FeS (P4/nmm) by PBE (remark: not the ground state) -> net moment 0.67 μB/atom
ZnNi3O4 (R-3m), +2% biaxial strain in the (0001) plane by PBEsol -> net moment 0.00 μB/atom
TaZrTi2O8 (Cmm2) by r2SCAN -> net moment 0.08 μB/atom
FeIrLi2O4 (R-3m) by PBE (remark: doubtful: the run may have ended in a false, metastable or unconverged electronic or spin state) -> net moment 0.25 μB/atom
FeNi2B3 (C2/m), +2.25% shear strain between [100] and [010] by PBE -> net moment 0.12 μB/atom
MgCoO2 (Pmn21), +2% biaxial strain in the (010) plane by AM05 -> net moment 0.75 μB/atom
Ta2RuFePb4O12 (I4/mmm), -3% uniaxial strain along [100] by r2SCAN -> net moment 0.30 μB/atom
FeMnTe2 (P-3m1) by r2SCAN+rVV10 -> net moment 1.26 μB/atom
AgCrS2 (P-3m1) by LDA+U -> net moment 0.75 μB/atom
Ni2PtPdCo2 (P3m1), +1.6% uniaxial strain along [0001], other dimensions held by PBEsol -> net moment 0.92 μB/atom
AuNi7 (Fm-3m), +3% shear strain between [110] and [001] by PBEsol -> net moment 0.50 μB/atom
BiMnCaBr (Pmm2) by HSE06 (remark: not the ground state) -> net moment 1.25 μB/atom
CuAgCo2 (P2/m) by SCAN -> net moment 0.90 μB/atom
VBiTe4 (P2/m), -1.2% biaxial strain in the (001) plane by PBE -> net moment 0.15 μB/atom
Rh4V2O9 (Pbam) by r2SCAN -> net moment 0.46 μB/atom
CsNi2F7 (Cmmm) by PBE+U -> net moment 0.00 μB/atom
Mn3CrO8 (C2/m), +1.6% uniaxial strain along [001] by optB88-vdW -> net moment 0.09 μB/atom
VTa2MoO8 (Cm), +1% biaxial strain in the (001) plane by rev-vdW-DF2 -> net moment 0.25 μB/atom
Ru2CaSrO6 (P4/mmm), at 8 GPa by PBEsol (remark: doubtful) -> net moment 0.33 μB/atom
Cr3LiO8 (Pnnm) by r2SCAN+rVV10 (remark: not the ground state) -> net moment 0.25 μB/atom
EuCu5Ni4Sn4 (I4/mcm) by PBE+U -> net moment 0.53 μB/atom
TaWCo4 (F-43m), spins ferromagnetic by PW91 -> net moment 0.25 μB/atom
Cr3SiO8 (Pmmm), +2.4% uniaxial strain along [001], other dimensions held by PBEsol -> net moment 0.50 μB/atom
CoAg (P4mm) by PBEsol -> net moment 0.80 μB/atom